Calculated properties

YMnIn5 intermetallic (P4/mmm, #123) by r²SCAN + SOC -> MAE per unit volume 0.054 MJ/m³, magnetocrystalline anisotropy (MCA) 0.056 meV per magnetic atom
I2OTa (C2/m, #12), fluorine substituting for oxygen (F_O), in equilibrium with the phases into which the crystal would decompose by r²SCAN+rVV10 with HSE06 band edges (remark: further charges may be stable) -> defect formation energy at mid-gap -0.16 eV
Ba3Sc(CO3)F7 (Cmcm), Cl on O's site, site 8g at 0.1 0.59 0.25, in the growth that favours it most by r²SCAN with HSE06 band edges (remark: further charges may be stable) -> ΔEf(q = +1) with the Fermi energy at the VBM -0.97 eV
MnCoIr2 (I-4m2) by r2SCAN -> Co NQCC (absolute value) 18.7 MHz, highest-frequency Co NQR line 3.90 MHz
PtTeSe/PdSe2 bilayer by r²SCAN+rVV10 -> interface dipole 0.127 eV
magnesium indium selenide MgIn2Se4 (R-3m, #166) by HSE06 + SOC -> intrinsic carrier concentration ni at T = 600 K 3.3e+14 cm⁻³
In(101) [I4/mmm]/CuS(0001) [P63/mmc] by r²SCAN+rVV10 -> W_sep 0.98 J m-2, minimum atom–atom distance between film and substrate 2.75 Å, ΔΦ (In relative to CuS) -1.64 eV
Ta2Mn3Co (R-3m) by r2SCAN -> TCW 563 K
potassium dysprosium neptunium selenide K2Dy2NpSe6 (C2/m, #12) by r²SCAN+rVV10 -> absolute local spin moment on Np with SOC included and 4f moments omitted 2.87 Bohr magnetons
yttrium iridium oxide Y6IrO12 (R-3, #148) by r2SCAN -> principal component of the electric field gradient at the iridium site 8.49 ×10²¹ V/m², asymmetry parameter of the electric field gradient at Ir 0.01, Ir NQCC (absolute value) 167 MHz, highest-frequency Ir NQR line 83.7 MHz
YPdPtAl (P-6m2) by r2SCAN -> principal component of the electric field gradient at the platinum site 4.21 ×10²¹ V/m², asymmetry parameter of the electric field gradient at Pt 0.00
CeAmIn6 (P4/mmm) by r2SCAN -> n(Ce 5d) per atom summed over filled states 2.6, occupied Ce 5d band center relative to the Fermi level -2.09 eV, n(Ce 4f) per atom summed over filled states 1.1, occupied Ce 4f band center relative to the Fermi level -0.40 eV, n(Am 6d) per atom summed over filled states 2.5, occupied Am 6d band center relative to the Fermi level -2.63 eV